{"compound": "bare W(110)", "system": "surface W atom (bonded to 10 W, and to Cl of the adsorbate; level with the adsorbate-free surface's top heavy atom; one of 7 alike) beside reacted WCl5 (split into Cl3W (on W) and 2 × Cl (on W)), coverage 0.88 per nm²", "method": "r²SCAN on r²SCAN+rVV10 geometries", "remark": "other products may be lower", "atoms-in-molecules (AIM) charge on W in the ground state [e]": 0.12, "final-state Bader charge of W, including the core-hole charge [e]": -0.44, "initial-state W 4f7/2 CLS range over like atoms (max − min) [eV]": 0.17}